## silver manganese fluoride (AgMnF6) (P-1, triclinic)
r2SCAN+U results
rms displacement along one axis at 298 K (Ag): 0.115 Å
rms displacement along one axis at 298 K (Mn): 0.107 Å
rms displacement along one axis at 298 K (F): 0.141 Å

## LiGa(111) grown on YNi2(111)
r2SCAN+rVV10 results
remark: the work of separation and contact potential missed their lab checks
contact potential: -0.34 eV